Computed values

[r2SCAN+rVV10] freestanding (101)-oriented tetragonal Hf0.5Zr0.5O2 (P42/nmc) thin film with a thickness of 6 cation layers, indexed on a 3.6 × 3.6 × 5.2 Å cell, Hf and Zr in alternate planes, 1×2 cell, bare, doped with 1 Si for Hf per 90 Å² cell, dopants in the outermost cation layer at the face with the lower vacuum level before doping (remark: not checked against measurements): layer-resolved mean bond-vector change on doping, cation layer 1 from the higher-E_vac face of the pristine film = 0.02 Å, layer-resolved mean bond-vector change on doping, cation layer 2 from the higher-E_vac face of the pristine film = 0.02 Å, layer-resolved mean bond-vector change on doping, cation layer 3 from the higher-E_vac face of the pristine film = 0.03 Å, layer-resolved mean bond-vector change on doping, cation layer 4 from the higher-E_vac face of the pristine film = 0.07 Å, layer-resolved mean bond-vector change on doping, cation layer 5 from the higher-E_vac face of the pristine film = 0.15 Å, layer-resolved mean bond-vector change on doping, cation layer 6 from the higher-E_vac face of the pristine film = 0.31 Å
[r2SCAN+rVV10] free-standing α-Al2O3 in the corundum structure (R-3c, (0001) slab, thickness = 7 cation layers), indexed on a 4.8 × 4.8 × 13.0 Å cell, 2×2 cell, bare, doped with 2 N for O and 1 O vacancy per 78 Å² cell, dopants in the outermost cation layer (remark: not checked against measurements): mean doping-induced bond-vector change in cation layer 1 from the dopant-side face = 0.28 Å, mean doping-induced bond-vector change in cation layer 2 from the dopant-side face = 0.16 Å, mean doping-induced bond-vector change in cation layer 3 from the dopant-side face = 0.04 Å, mean doping-induced bond-vector change in cation layer 4 from the dopant-side face = 0.01 Å, mean doping-induced bond-vector change in cation layer 5 from the dopant-side face = 0.00 Å, mean doping-induced bond-vector change in cation layer 6 from the dopant-side face = 0.00 Å
[r2SCAN+rVV10] freestanding anatase-phase (I41/amd) TiO2 nanosheet with (101) faces and 6 cation layers, 2×1 lateral cell (39 Å²), no adsorbates, 1 substitutional Be at Ti sites and 1 V_O, dopants in the subsurface cation layer (remark: not checked against measurements): mean doping-induced bond-vector change in cation layer 1 from the dopant-side face = 0.20 Å, mean doping-induced bond-vector change in cation layer 2 from the dopant-side face = 0.58 Å, mean doping-induced bond-vector change in cation layer 3 from the dopant-side face = 0.07 Å, mean doping-induced bond-vector change in cation layer 4 from the dopant-side face = 0.02 Å, mean doping-induced bond-vector change in cation layer 5 from the dopant-side face = 0.01 Å, mean doping-induced bond-vector change in cation layer 6 from the dopant-side face = 0.00 Å
[r2SCAN+rVV10] isolated slab with 6 metal-atom layers built from bulk P21/c HfO2 in the (-111) orientation, unpassivated, 1 Ti on Hf sites per 44 Å² surface cell, dopants in the subsurface cation layer (remark: not checked against measurements): mean doping-induced bond-vector change in cation layer 1 from the dopant-side face = 0.05 Å, mean doping-induced bond-vector change in cation layer 2 from the dopant-side face = 0.08 Å, mean doping-induced bond-vector change in cation layer 3 from the dopant-side face = 0.02 Å, mean doping-induced bond-vector change in cation layer 4 from the dopant-side face = 0.01 Å, mean doping-induced bond-vector change in cation layer 5 from the dopant-side face = 0.00 Å, mean doping-induced bond-vector change in cation layer 6 from the dopant-side face = 0.00 Å
[r2SCAN+rVV10] isolated slab with 6 metal-atom layers built from bulk P21/c HfO2 in the (-111) orientation, unpassivated, 1 La on Hf sites and 1 F on O sites per 44 Å² surface cell, dopants in the subsurface cation layer (remark: not checked against measurements): mean doping-induced bond-vector change in cation layer 1 from the dopant-side face = 0.09 Å, mean doping-induced bond-vector change in cation layer 2 from the dopant-side face = 0.26 Å, mean doping-induced bond-vector change in cation layer 3 from the dopant-side face = 0.10 Å, mean doping-induced bond-vector change in cation layer 4 from the dopant-side face = 0.03 Å, mean doping-induced bond-vector change in cation layer 5 from the dopant-side face = 0.01 Å, mean doping-induced bond-vector change in cation layer 6 from the dopant-side face = 0.01 Å
[r2SCAN+rVV10] a free-standing (101) film of 6 cation layers cut from tetragonal (P42/nmc) ZrO2, indexed on a 3.6 × 3.6 × 5.2 Å cell, with 2 H2O taken up on each face, doped with 1 Si for Zr per 45 Å² cell, dopants in the second cation layer (remark: not checked against measurements): mean doping-induced bond-vector change in cation layer 1 from the dopant-side face = 0.54 Å, mean doping-induced bond-vector change in cation layer 2 from the dopant-side face = 0.34 Å, mean doping-induced bond-vector change in cation layer 3 from the dopant-side face = 0.18 Å, mean doping-induced bond-vector change in cation layer 4 from the dopant-side face = 0.06 Å, mean doping-induced bond-vector change in cation layer 5 from the dopant-side face = 0.02 Å, mean doping-induced bond-vector change in cation layer 6 from the dopant-side face = 0.02 Å
[r2SCAN+rVV10] free-standing (001) slab of polar orthorhombic (Pca21) Hf0.5Zr0.5O2 with 6 cation layers, polar axis c, Hf and Zr in alternate planes, 1×2 cell, with 2 × (OH⁻ added on the positive face and H⁺ added on the negative face), doped with 1 Ti for Hf per 53 Å² cell, dopants in the outermost cation layer at the polarization's positive face (remark: not checked against measurements): mean change on doping in the bond vectors of cation layer 1, counted from the polarization's positive face = 0.10 Å, mean change on doping in the bond vectors of cation layer 2, counted from the polarization's positive face = 0.04 Å, mean change on doping in the bond vectors of cation layer 3, counted from the polarization's positive face = 0.01 Å, mean change on doping in the bond vectors of cation layer 4, counted from the polarization's positive face = 0.01 Å, mean change on doping in the bond vectors of cation layer 5, counted from the polarization's positive face = 0.00 Å, mean change on doping in the bond vectors of cation layer 6, counted from the polarization's positive face = 0.00 Å
[r2SCAN+rVV10] a free-standing (10-10) film of 6 cation layers cut from wurtzite (P63mc) AlN, 3×2 cell, bare, doped with 1 La for Al per 92 Å² cell, dopants in the outermost cation layer (remark: not checked against measurements): mean doping-induced bond-vector change in cation layer 1 from the dopant-side face = 0.11 Å, mean doping-induced bond-vector change in cation layer 2 from the dopant-side face = 0.02 Å, mean doping-induced bond-vector change in cation layer 3 from the dopant-side face = 0.00 Å, mean doping-induced bond-vector change in cation layer 4 from the dopant-side face = 0.00 Å, mean doping-induced bond-vector change in cation layer 5 from the dopant-side face = 0.00 Å, mean doping-induced bond-vector change in cation layer 6 from the dopant-side face = 0.00 Å
[r2SCAN+rVV10] isolated slab with 6 metal-atom layers built from bulk P21/c ZrO2 in the (111) orientation, bare, La_Zr (1) with H_i (1) per 49 Å² cell, both in the surface cation layer (remark: not checked against measurements): mean doping-induced bond-vector change in cation layer 1 from the dopant-side face = 0.27 Å, mean doping-induced bond-vector change in cation layer 2 from the dopant-side face = 0.09 Å, mean doping-induced bond-vector change in cation layer 3 from the dopant-side face = 0.03 Å, mean doping-induced bond-vector change in cation layer 4 from the dopant-side face = 0.01 Å, mean doping-induced bond-vector change in cation layer 5 from the dopant-side face = 0.00 Å, mean doping-induced bond-vector change in cation layer 6 from the dopant-side face = 0.00 Å
[r2SCAN+rVV10] free-standing (100) slab of polar orthorhombic (Pca21) Hf0.5Zr0.5O2 with 6 cation layers, P ∥ c, alternating Hf/Zr planes, 1×2 supercell, unpassivated, 1 Ca_Hf + 1 V_O per 51 Å² cell, dopants in the topmost cation layer of the face with the lower pre-doping vacuum level (remark: not checked against measurements): layer-resolved mean bond-vector change on doping, cation layer 1 from the higher-E_vac face of the pristine film = 0.01 Å, layer-resolved mean bond-vector change on doping, cation layer 2 from the higher-E_vac face of the pristine film = 0.02 Å, layer-resolved mean bond-vector change on doping, cation layer 3 from the higher-E_vac face of the pristine film = 0.04 Å, layer-resolved mean bond-vector change on doping, cation layer 4 from the higher-E_vac face of the pristine film = 0.12 Å, layer-resolved mean bond-vector change on doping, cation layer 5 from the higher-E_vac face of the pristine film = 0.38 Å, layer-resolved mean bond-vector change on doping, cation layer 6 from the higher-E_vac face of the pristine film = 0.77 Å
[r2SCAN+rVV10] isolated slab with 6 metal-atom layers built from bulk P21/c HfO2 in the (111) orientation, bare, doped with 2 N for O and 1 O vacancy per 49 Å² cell, dopants in the middle layers (remark: not checked against measurements): mean doping-induced bond-vector change in cation layer 1 from the surface, averaged over both faces = 0.03 Å, mean doping-induced bond-vector change in cation layer 2 from the surface, averaged over both faces = 0.07 Å, mean doping-induced bond-vector change in cation layer 3 from the surface, averaged over both faces = 0.27 Å
[r2SCAN+rVV10] isolated slab with 6 metal-atom layers built from bulk P21/c Hf0.5Zr0.5O2 in the (-111) orientation, Hf and Zr on alternating planes, bare faces, 1 Zn_Hf + 1 V_O in each 44 Å² cell, dopants at the film centre (remark: not checked against measurements): mean doping-induced bond-vector change in cation layer 1 from the surface, averaged over both faces = 0.06 Å, mean doping-induced bond-vector change in cation layer 2 from the surface, averaged over both faces = 0.15 Å, mean doping-induced bond-vector change in cation layer 3 from the surface, averaged over both faces = 0.20 Å
[r2SCAN+rVV10] free-standing (001) slab of polar orthorhombic (Pca21) ZrO2 with 6 cation layers, c polar, 53 Å² 1×2 cell, 2 × (OH⁻ on the P+ surface, H⁺ on the P− surface), 2 Sc replacing Zr in the outermost cation layer at P+, 1 oxygen vacancy per cell (remark: not checked against measurements; includes a lasting rearrangement of the host): mean change on doping in the bond vectors of cation layer 1, counted from the polarization's positive face = 0.73 Å, mean change on doping in the bond vectors of cation layer 2, counted from the polarization's positive face = 0.56 Å, mean change on doping in the bond vectors of cation layer 3, counted from the polarization's positive face = 0.26 Å, mean change on doping in the bond vectors of cation layer 4, counted from the polarization's positive face = 0.14 Å, mean change on doping in the bond vectors of cation layer 5, counted from the polarization's positive face = 0.08 Å, mean change on doping in the bond vectors of cation layer 6, counted from the polarization's positive face = 0.03 Å
[r2SCAN+rVV10] isolated slab with 6 metal-atom layers built from bulk P21/c HfO2 in the (001) orientation, Ba-doped on Hf sites in a 2×1 cell, 1 Ba and 1 O vacancy per 53 Å² cell, bare, dopants in the middle layers (remark: not checked against measurements): mean doping-induced bond-vector change in cation layer 1 from the surface, averaged over both faces = 0.04 Å, mean doping-induced bond-vector change in cation layer 2 from the surface, averaged over both faces = 0.11 Å, mean doping-induced bond-vector change in cation layer 3 from the surface, averaged over both faces = 0.41 Å
[r2SCAN+rVV10] a free-standing (-111) film of 6 cation layers cut from monoclinic (P21/c) Hf0.5Zr0.5O2, Hf and Zr in alternate planes, with 2 H2O taken up on each face, doped with 2 Gd for Hf and 1 O vacancy per 44 Å² cell, dopants in the second cation layer at the face with the higher vacuum level before doping (remark: not checked against measurements; sensitive to the arrangement of H): layer-resolved mean bond-vector change on doping, cation layer 1 from the higher-E_vac face of the pristine film = 0.49 Å, layer-resolved mean bond-vector change on doping, cation layer 2 from the higher-E_vac face of the pristine film = 0.48 Å, layer-resolved mean bond-vector change on doping, cation layer 3 from the higher-E_vac face of the pristine film = 0.20 Å, layer-resolved mean bond-vector change on doping, cation layer 4 from the higher-E_vac face of the pristine film = 0.10 Å, layer-resolved mean bond-vector change on doping, cation layer 5 from the higher-E_vac face of the pristine film = 0.05 Å, layer-resolved mean bond-vector change on doping, cation layer 6 from the higher-E_vac face of the pristine film = 0.04 Å
[r2SCAN+rVV10] free-standing (001) slab of polar orthorhombic (Pca21) ZrO2 with 6 cation layers, c-axis polarization, (1×2) surface cell, passivated with 2 OH⁻ at the positive polar face and 2 H⁺ at the negative polar face, 1 Hf on Zr sites in a 53 Å² cell, dopants mid-film (remark: not checked against measurements): mean change on doping in the bond vectors of cation layer 1, counted from the polarization's positive face = 0.00 Å, mean change on doping in the bond vectors of cation layer 2, counted from the polarization's positive face = 0.00 Å, mean change on doping in the bond vectors of cation layer 3, counted from the polarization's positive face = 0.01 Å, mean change on doping in the bond vectors of cation layer 4, counted from the polarization's positive face = 0.01 Å, mean change on doping in the bond vectors of cation layer 5, counted from the polarization's positive face = 0.01 Å, mean change on doping in the bond vectors of cation layer 6, counted from the polarization's positive face = 0.00 Å